Simulation summary

r²SCAN+rVV10 gives ScYBa2S5 (Cmc21, no. 36) a Ba 5p electron count per atom (filled states) of 6.0, a DOS-weighted average of E − E_VBM over occupied Ba 5p states of -11.75 eV, an Y 4d electron count per atom (filled states) of 1.8, a Sc 3d electron count per atom (filled states) of 1.6, a S 3p electron count per atom (filled states) of 5.1 and a DOS-weighted average of E − E_VBM over occupied S 3p states of -1.65 eV.